DFT results

| formula | symmetry | system | theory | remark | result |
|---|---|---|---|---|---|
| SrCaZr$_2$O$_6$ | Pmn2$_1$ | - | DFT (r2SCAN) | - | onset of strong absorption (10 per μm) 4.854 eV; reflectance at 589 nm 12.77 %; refractive index at 589 nm 2.112; extinction coefficient at 589 nm 0.000; refractive index at 193 nm 2.459; extinction coefficient at 193 nm 1.107 |
| Sn$_4$Ge$_6$S$_2$Te$_7$Se | Pm | - | DFT (r2SCAN) | - | onset of strong absorption (10 per μm) 0.857 eV; reflectance at 589 nm 71.26 %; refractive index at 589 nm 4.722; extinction coefficient at 589 nm 5.743; refractive index at 193 nm 1.249; extinction coefficient at 193 nm 1.903 |
| Mn$_3$WO$_6$ | R-3 | point defect Mo$_{W}$ (site 1 of 2), 1-in-4 replacement | DFT (r2SCAN) | not the ground state | onset of strong absorption (10 per μm) 1.076 eV; reflectance at 589 nm 19.96 %; refractive index at 589 nm 2.033; extinction coefficient at 589 nm 0.980; refractive index at 193 nm 2.098; extinction coefficient at 193 nm 0.954 |
| La$_6$AgAuO$_{12}$ | C2/m | - | hybrid DFT (HSE06) | - | onset of strong absorption (10 per μm) 3.494 eV; reflectance at 589 nm 15.13 %; refractive index at 589 nm 2.273; extinction coefficient at 589 nm 0.000; refractive index at 193 nm 2.487; extinction coefficient at 193 nm 0.589 |
| La$_3$AuO$_6$ | P2/m | - | HSE12 | - | onset of strong absorption (10 per μm) 4.764 eV; reflectance at 589 nm 12.95 %; refractive index at 589 nm 2.124; extinction coefficient at 589 nm 0.000; refractive index at 193 nm 2.566; extinction coefficient at 193 nm 0.513 |
| Mg$_4$Te$_3$Se | Pm-3m | - | hybrid DFT (HSE06) | - | onset of strong absorption (10 per μm) 3.449 eV; reflectance at 589 nm 23.47 %; refractive index at 589 nm 2.879; extinction coefficient at 589 nm 0.006; refractive index at 193 nm 2.445; extinction coefficient at 193 nm 2.335 |
| indium orthotantalate | I4$_1$md | - | DFT-PBEsol | - | onset of strong absorption (10 per μm) 3.960 eV; reflectance at 589 nm 17.48 %; refractive index at 589 nm 2.437; extinction coefficient at 589 nm 0.000; refractive index at 193 nm 1.647 |
| Zn$_8$SeTe$_7$ | Pmm2 | - | TASK | - | onset of strong absorption (10 per μm) 3.507 eV; reflectance at 589 nm 20.77 %; refractive index at 589 nm 2.675; refractive index at 193 nm 2.094 |
| MgAs3P | Pc | - | DFT (r2SCAN) | - | onset of strong absorption (10 per μm) 1.974 eV; reflectance at 589 nm 36.07 %; refractive index at 589 nm 3.925; extinction coefficient at 589 nm 0.550; refractive index at 193 nm 1.685; extinction coefficient at 193 nm 2.563 |
| CaH$_4$SeO$_6$ | C2/c | point defect S$_{O}$ (next to 2 H and 1 Se), 1-in-12 replacement | DFT (r2SCAN) | - | onset of strong absorption (10 per μm) 5.247 eV; reflectance at 589 nm 7.848 %; refractive index at 589 nm 1.778; extinction coefficient at 589 nm 0.000; refractive index at 193 nm 1.922; extinction coefficient at 193 nm 0.625 |
| B4AsP3 | P-43m | - | hybrid DFT (HSE06) | - | onset of strong absorption (10 per μm) 4.337 eV; reflectance at 589 nm 24.15 %; refractive index at 589 nm 2.933; extinction coefficient at 589 nm 0.006; refractive index at 193 nm 4.812; extinction coefficient at 193 nm 1.627 |
| InFeTa$_2$O$_8$ | Cm | - | DFT-PBEsol | - | onset of strong absorption (10 per μm) 2.236 eV; refractive index at 193 nm 1.940 |
| Heusler TiFe2Sn | Fm-3m | - | mBEEF | - | onset of strong absorption (10 per μm) 1.423 eV; reflectance at 589 nm 59.98 %; refractive index at 589 nm 6.046; extinction coefficient at 589 nm 3.283; refractive index at 193 nm 1.934; extinction coefficient at 193 nm 1.944 |
| Ag$_2$Ga$_2$SSe$_3$ | C2 | - | HSEsol | - | onset of strong absorption (10 per μm) 2.869 eV; reflectance at 589 nm 24.00 %; refractive index at 589 nm 2.907; extinction coefficient at 589 nm 0.192; refractive index at 193 nm 2.409; extinction coefficient at 193 nm 1.625 |
| Mg$_5$BeS$_3$Te$_3$ | Cm | - | DFT-PBEsol | - | onset of strong absorption (10 per μm) 3.370 eV; reflectance at 589 nm 20.80 %; refractive index at 589 nm 2.677; extinction coefficient at 589 nm 0.001; refractive index at 193 nm 1.828; extinction coefficient at 193 nm 2.138 |
| Cu$_4$In$_4$SeS$_7$ | Imm2 | - | B3LYP | - | onset of strong absorption (10 per μm) 2.668 eV; reflectance at 589 nm 21.86 %; refractive index at 589 nm 2.714; extinction coefficient at 589 nm 0.314; refractive index at 193 nm 2.510; extinction coefficient at 193 nm 1.528 |
| Y$_3$ScO$_6$ | R-3 | - | LAK | - | onset of strong absorption (10 per μm) 5.659 eV; reflectance at 589 nm 10.83 %; refractive index at 589 nm 1.981; extinction coefficient at 589 nm 0.000; refractive index at 193 nm 2.706; extinction coefficient at 193 nm 0.743 |
| copper(I) tetracyanoborate | P-43m | - | DFT-PBEsol | - | onset of strong absorption (10 per μm) 3.361 eV; reflectance at 589 nm 11.87 %; refractive index at 589 nm 2.051; extinction coefficient at 589 nm 0.000; refractive index at 193 nm 2.051; extinction coefficient at 193 nm 0.121 |
| CsCuTiSe$_3$ | P2$_1$/m | - | Hartree-Fock | - | onset of strong absorption (10 per μm) 7.080 eV; reflectance at 589 nm 12.09 %; refractive index at 589 nm 2.066; extinction coefficient at 589 nm 0.000; refractive index at 193 nm 2.515; extinction coefficient at 193 nm 0.000 |
| CsHg$_2$TlTe$_3$Se | P1 | - | DFT (r2SCAN) | - | onset of strong absorption (10 per μm) 1.826 eV; reflectance at 589 nm 31.82 %; refractive index at 589 nm 3.124; extinction coefficient at 589 nm 1.150; refractive index at 193 nm 1.498; extinction coefficient at 193 nm 1.611 |
| Li$_4$SrBi$_2$ | C2/m | - | hybrid DFT (HSE06) | - | onset of strong absorption (10 per μm) 2.108 eV; reflectance at 589 nm 39.96 %; refractive index at 589 nm 4.386; extinction coefficient at 589 nm 0.462; refractive index at 193 nm 0.831; extinction coefficient at 193 nm 2.005 |
| Mg$_2$Cd$_2$HgSSe$_4$ | Pm | - | DFT-PBEsol | - | onset of strong absorption (10 per μm) 2.323 eV; reflectance at 589 nm 23.38 %; refractive index at 589 nm 2.802; extinction coefficient at 589 nm 0.416; refractive index at 193 nm 2.081; extinction coefficient at 193 nm 1.603 |
| BaSnS$_3$ | C2/m | - | mBJ | - | onset of strong absorption (10 per μm) 3.419 eV; reflectance at 589 nm 15.56 %; refractive index at 589 nm 2.303; extinction coefficient at 589 nm 0.000; refractive index at 193 nm 2.465; extinction coefficient at 193 nm 1.541 |
| KTl2AgH4 | Imm2 | - | DFT (r2SCAN) | - | onset of strong absorption (10 per μm) 2.305 eV; reflectance at 589 nm 29.67 %; extinction coefficient at 589 nm 0.361; refractive index at 193 nm 1.155; extinction coefficient at 193 nm 1.217 |